Formula	Case	Functional	Remark	G(top) − G(bottom) at 25 °C for the two points that set the ωB97M-V barrier [kJ/mol]
the aqueous cleavage of the Si-O bond of SiF-O at a corner of the prism Si6O9, on the edge between its two triangles, whose other corners bear H (a cluster model of SiO2) by HF2⁻	3 further explicit waters, etchant at 1 mol/L, associative path	B3LYP-D4/C-PCM	this method missed its lab check	33.0
aqueous oxidation of the Si-P bond of SiH2(OH)-PH2 (a cluster model of phosphorus-doped silicon) by ClO⁻	multistep oxidation in 1 M etchant with 3 extra explicit solvent waters	B3LYP-D4/C-PCM	this method missed its lab check; only the oxidant's O transfer was searched, and its Cl transfer may be much faster	41.2
the aqueous cleavage of the Si-Br bond of Si(SiH3)3-Br (a cluster model of silicon after a halogen's etch) by OH⁻	2 further explicit waters, etchant at 1 mol/L, direct path with no adduct	B3LYP-D4/C-PCM	this method missed its lab check; rough, as its top isn't a saddle	40.6